Computed values

UAs [P63/mmc], started as NiAs type by DFT (LDA) → formation energy -0.33 eV per atom [experiment: UAs (Fm-3m): formation enthalpy = -234.3 kJ/mol (298 K)]
V₂MoO₈ [Cmm2], (010) biaxial strain, ε = +1% by DFT (PBEsol) → computed smallest direct gap 1.212 eV
Pb₄HgSTe₄ [I4mm] by HISS → computed band gap 0.00 eV
Ga₂SnI₆ [R3] by DFT (LDA) (remark: doubtful: it includes the strain energy of another functional's geometry) → formation energy -0.78 eV per atom